Computed values

Calculations on a perovskite-type SrTiO₃/SrZrO₃ superlattice with (110) interfaces (1/3 cation-layer period, stress-free, P21 symmetry) with GGA-PBEsol (remark: not checked against measurements) yield a lowest zone-center optical phonon frequency of the 80-atom cell without LO-TO splitting of 67 1/cm and a highest optical phonon frequency at q = 0 (80-atom cell, no non-analytical correction) of 789 1/cm.
With GGA-PBEsol, we obtain for a (001) superlattice of anatase TiO2 and SnO2 (2 and 1 cation planes in turn, stress-free, space group I41/amd) (remark: not checked against measurements) a lowest zone-center optical phonon frequency of the 36-atom cell without LO-TO splitting of 46 1/cm and a highest optical phonon frequency at q = 0 (36-atom cell, no non-analytical correction) of 796 1/cm.
Calculations on perovskite SrZrO3 with 2 Ta for Zr and 1 Sr vacancy in 8 formula units (lowest arrangement found, stress-free, space group P1) with GGA-PBEsol (remark: not checked against measurements) yield a lowest zone-center optical phonon frequency of the 39-atom cell without LO-TO splitting of 67 1/cm and a highest optical phonon frequency at q = 0 (39-atom cell, no non-analytical correction) of 828 1/cm.
Calculations on rock-salt BaO with 4 Ca for Ba in 16 formula units (one quasi-random cell, stress-free, space group P1) with GGA-PBEsol (remark: not checked against measurements) yield a lowest zone-center optical phonon frequency of the 32-atom cell without LO-TO splitting of 47 1/cm and a highest optical phonon frequency at q = 0 (32-atom cell, no non-analytical correction) of 413 1/cm.